DFT results

* In2Te5 (I4/m): PW91 CBM effective mass 0.32 mₑ
* InB5N3Sb3 (C2, monoclinic): PBE+D3(BJ) mean atomic volume 18.6 A^3/atom
* Li3La (P4/mmm, tetragonal): GGA-PBE mean atomic volume 26.8 A^3/atom
* AgCuO (Cmme, orthorhombic), +3.6% uniaxial strain along [001]: GGA-PBE (remark: doubtful) applied uniaxial stress (σ > 0 for tension) 0.465 GPa